DFT-PBEsol predicts that VCu2 in P6/mmm has a bulk modulus B0 of 189 GPa.
DFT-PBEsol predicts that TlAlPAs in Cc, #9 has a bulk modulus B0 of 64 GPa.
DFT-PBEsol gives La6Sb3SeS2 in C2/m, #12 a bulk modulus B0 of 67 GPa.
optB88-vdW gives PtZn3 in P-6m2 a bulk modulus B0 of 102 GPa.
DFT-PBEsol predicts that La2Co4SbAs3 in Amm2, #38 has a bulk modulus B0 of 115 GPa.
rigid-ion Morse (force field) predicts that Sr2Sn3O8 in C2/m has a bulk modulus B0 of 97 GPa.
vdW-DF3-opt2 gives KLiMgTe2 in P3m1 a bulk modulus B0 of 24 GPa.
PET-OMat-S (machine-learned potential) predicts that BaSrZnSb2 in Cmc21 has a bulk modulus B0 of 31 GPa.
SevenNet-0 (machine-learned potential) gives TiHfNbIr in F-43m a bulk modulus B0 of 193 GPa.
DFT-PBEsol predicts that KTaN2 in I-42d, #122 has a bulk modulus B0 of 57 GPa.
PET-OMat-S (machine-learned potential) predicts that W2GaSi3 in P4mm, #99 has a bulk modulus B0 of 194 GPa.
PET-OMat-S+D3(BJ) (machine-learned potential) predicts that Lu2O2S in P6_3/mmc, #194 has a bulk modulus B0 of 138 GPa.